Simulation summary

Ba2S in P4/nmm, (111) face by DFT-r2SCAN -> surface energy 0.37 J m⁻²
Ge2TeS2 in Cc, (021) face by r²SCAN+rVV10 -> surface energy 0.16 J m⁻²
tin(IV) selenide in Fdd2, (111) face by DFT-r2SCAN -> surface energy 0.12 J m⁻²
Mg5Pd6Ag4Si16 in F-43m, (511) face by DFT-r2SCAN -> surface energy 0.96 J m⁻²
SbB3O6 in C2, (20-1) face by r²SCAN+rVV10 -> surface energy 0.78 J m⁻²
CdAlSbSe in R3m, (11-20) face by r²SCAN+rVV10 -> surface energy 0.58 J m⁻²
Cu2Te3 in C2/m, (112) face by r²SCAN+rVV10 -> surface energy 0.39 J m⁻²
AcIr3Zn2 in P6/mmm, (21-32) face by DFT-r2SCAN -> surface energy 1.65 J m⁻²
LaRu2Al10 in Cmcm, (021) face by DFT-r2SCAN -> surface energy 1.53 J m⁻²
lithium nitrate in R-3c, (10-17) face by r²SCAN+rVV10 -> surface energy 0.40 J m⁻²
CuIn2Se3I in Cm, (001) face by DFT-r2SCAN (remark: may be polar) -> surface energy 0.25 J m⁻²
CaPdIn2 in Cmcm, (130) surface by DFT-r2SCAN -> surface energy 0.82 J m⁻²
Na2In2GeS6 in Cc, (110) face by r²SCAN+rVV10 -> surface energy 0.46 J m⁻²
Al2Si4O10(O2) in P-1, (001) face by r²SCAN+rVV10 -> surface energy 0.13 J m⁻²
Ca3ZnTe4 in P-43m, (211) face by r²SCAN+rVV10 -> surface energy 0.48 J m⁻²
Ca11Al14O32 in C2, (021) face by DFT-r2SCAN -> surface energy 1.21 J m⁻²
Ca2La2MgTi3O12 in P1, (111) face by DFT-r2SCAN -> surface energy 1.34 J m⁻²
TaRu2 in Pnma, (110) face by r²SCAN+rVV10 -> surface energy 3.33 J m⁻²
Ca2AgSi3 in Fmmm, (012) surface by DFT-r2SCAN -> surface energy 0.97 J m⁻²
X2 phase yttrium monosilicate, (11-1) face by DFT-r2SCAN -> surface energy 1.28 J m⁻²
Hf2ZnN in P6_3/mmc, (10-10) face by r²SCAN+rVV10 -> surface energy 1.90 J m⁻²
Ni2NbGa in P6_3/mmc, (11-21) face by DFT-r2SCAN -> surface energy 2.43 J m⁻²
indium(III) antimonide-I, (110) face by r²SCAN+rVV10 -> surface energy 0.55 J m⁻²
HfZr5Si4 in P4/m, (201) surface by DFT-r2SCAN -> surface energy 2.00 J m⁻²